First-principles data

The reaction Hf* + 4 F* + 4 SiCl4(g) → Hf vacancy + HfCl4(g) + 4 SiFCl3(g) at a top Hf atom (originally bonded to 6 F) on non-crystalline HfF4 (cell area 1.39 nm²) was studied in RPBE//r2SCAN+rVV10 (remark: r2SCAN+rVV10 missed its lab check on which materials etch; one site of one small amorphous model), where its energy of the overall reaction per atom removed equals -0.24 eV.